Calculated properties

| compound | case | method | remark | principal component of A(¹⁷⁷Hf) with the smallest absolute value [MHz] | ¹⁷⁷Hf HFC principal value A$_{ii}$ (second largest in magnitude) [MHz] | principal component of A(¹⁷⁷Hf) with the largest absolute value [MHz] |
|---|---|---|---|---|---|---|
| ferroelectric orthorhombic HfO$_{2}$ | Y-for-Hf substitution complexed with a Si-for-Hf substitution, charge 0, spin 1/2, about C1 symmetry, nucleus: Hf with 7 O at 1.99 to 2.24 Å, 1.99 Å from the atom with the most spin | HSE06 | a lower, rearranged state exists; the electron may be partly the host's own; the isotropic part lacks core polarization | -22.4 | -23.8 | -25.1 |